formula & system & theory & remark & average position of the lowest minority-spin V d state in the conduction band above E_VBM [eV] & E_d,min − E_V for the lowest minority-spin V d level in the conduction band [eV] & lowest minority-spin V d CB resonance, upper edge above E_v [eV] & occupation of the lowest V d level in the conduction band in the minority-spin channel [%] & V character of the lowest minority spin V d-derived conduction-band level [%] \\
\hline
HfS2 (P-3m1) with V replacing 4.17% of the Hf atoms, i.e. 6.2×10²⁰ V atoms per cm³ & bulk layered material, ordered neutral dopants, lattice constants fixed at pristine r2SCAN+rVV10 values, SOC neglected & r²SCAN on r²SCAN+rVV10 geometries & not checked against measurements & 1.83 & 1.58 & 1.98 & 0.0 & 41 \\